First-principles data

AuAg [P-6m2]; SCAN (remark: doubtful: it includes the strain energy of another functional's geometry); formation enthalpy -0.1 eV atom⁻¹ [lab value: Ag0.5Au0.5 (alloy, Fm-3m): formation enthalpy = -0.95 kcal/mol (solid solution)]
Li2AgCl3 [Immm]; MACE-MPA-0+D3(BJ) (machine-learned potential); formation enthalpy -1.5 eV atom⁻¹
W7Ta [C2/m]; RPBE; formation enthalpy 0.0 eV atom⁻¹
Ba<sub>2</sub>ZrTiO<sub>6</sub> [P4mm]; PBEsol; formation enthalpy -3.3 eV atom⁻¹
Na<sub>4</sub>SbCoO<sub>5</sub> [Cmcm]; PBE+U; formation enthalpy -1.5 eV atom⁻¹
WTi<sub>3</sub>Si<sub>2</sub>Ge<sub>2</sub> [Pm]; SevenNet-0 (machine-learned potential) (remark: doubtful: it relaxed to a cell whose proportions differ from the given one's by over 8%); formation enthalpy -0.5 eV atom⁻¹
RuNiBi2 [P-3m1]; MACE-MPA-0 (machine-learned potential); formation enthalpy 0.1 eV atom⁻¹
TiSnTaS<sub>6</sub> [P3m1]; PBE+D3(BJ); formation enthalpy -1.0 eV atom⁻¹